Formula, Symmetry, Case, Method, Remark, Result
CuZnAs, "P63mc, No. 186", (11-20) in-plane biaxial strain of +1.6%, DFT (r2SCAN), -, out-of-plane strain ε_⊥ for the (11-20) orientation -1.303 %
GaRhF6, "R-3, No. 148", -, DFT (r2SCAN), -, density ρ 5.130 g/cm3; average nearest-neighbor distance 1.904 Å; unit cell dimension a 4.899 Å; unit-cell edge length c 13.39 Å; mean Ga-site bond distance (CN = 6) 1.892 Å
Mn3Ni2, "Immm, No. 71", -, PBEsol+SOC, doubtful, magnetic moment per atom 0.0 Bohr magnetons per atom
Ag2AlAsS4, P1, +2.4% biaxial strain in the (001) plane, HISS, "doubtful: the cells may differ in a second way, such as a distortion that only some of them made, so their differences needn't come from the stated change", mean atomic volume 23 Å^3/atom